| compound | symmetry | method | remark | energy of mixing ΔE_mix (reference states: AlIn5N6 and AlGa5N6, both in space group P31m) [meV/atom] |
|---|---|---|---|---|
| Al1 Ga4 In1 N6 | #8 | LAK | doubtful: it includes the strain energy of another functional's geometry | 21.49 |